SnHfO3, sheet | optB88-vdW | ionization potential: 5.6 eV
GeSb2Te4 (R3m), sheet, 1 layer | r²SCAN (remark: doubtful) | ionization potential: 4.7 eV
(10-10) ordered Sc0.5Ga0.5N surface (R-3m), 5.4 Å film | GGA-PBEsol (remark: doubtful: the cells may differ in a second way, such as a distortion that only some of them made, so their differences needn't come from the stated change) | ionization potential: 3.7 eV
Sb2Se3, neutral Se vacancy (site 2 of 3) in a sheet, 30-atom cell | r²SCAN | ionization potential: 5.1 eV
CaF2, (111) film, about 13 Å thick, with Br for the outermost F | r²SCAN | ionization potential: 7.9 eV
(110) zinc-blende Si0.5Ge0.5 surface (F-43m), 21.8 Å film, hydrogen-capped | optB86b-vdW | ionization potential: 4.6 eV
MgCd2SeTe2 (Cm), (010) surface, 6.7 Å film | r²SCAN | ionization potential: 5.8 eV
SrFe2As2 (I4/mmm), (101) surface, 3.7 Å film | r²SCAN (remark: doubtful) | ionization potential: 4.6 eV
RbAsF6 (R-3), (11-20) surface, 3.9 Å film | RPBE | ionization potential: 9.0 eV
(100) β-Ag2Se surface, 9.0 Å film | revPBE | ionization potential: 5.3 eV
Ba2Sn (Pnma), (010) surface, 11.1 Å film | PBE+D3(BJ) | ionization potential: 2.4 eV
Ga2AlP2As (P3m1), (11-20) surface, 3.9 Å film | GGA-PBEsol | ionization potential: 5.6 eV
(11-20) BeCdSeTe surface (P3m1), 8.3 Å film | GGA-PBE | ionization potential: 5.6 eV
alpha-Al2O3 (R-3c), (0001) surface, 4.4 Å film | PBEsol+D3(BJ) | ionization potential: 5.7 eV
(100) NbTaO5 surface (Pmn21), 7.7 Å film | GGA-PBE | ionization potential: 6.3 eV
Sb4Se3Te3 (P2/m), sheet, 1 layer | LDA | ionization potential: 5.1 eV
LiF (Fm-3m), (001) surface, 10.0 Å film | HSE06@PBE | ionization potential: 9.4 eV [measured: LiF (Fm-3m): ionisation energy = 12 eV (photoemission threshold, Eg + Ea)]
W3S4Se2 (Cm), sheet, 2 layers | HSE06@PBE (remark: doubtful) | ionization potential: 4.8 eV
PtSe2, sheet | HSE06@PBE | ionization potential: 6.1 eV
(001) MgO surface, 6.3 Å film | PBE+D3(BJ) | ionization potential: 5.2 eV [measured: MgO (Fm-3m): ionisation energy = 9.1 eV (UPS)]
(100) GeSc2S4 surface (I-4m2), 5.2 Å film | HSE06 | ionization potential: 5.3 eV
(100) La4N2Se3 surface (Pnnm), 7.2 Å film | GGA-PBE | ionization potential: 5.0 eV
3R-MoSe2 (R3m), sheet, 1 layer | rVV10 | ionization potential: 5.5 eV
WSSe, neutral S vacancy (site 2 of 3) in a sheet, 27-atom cell | GGA-PBE (remark: doubtful) | ionization potential: 5.5 eV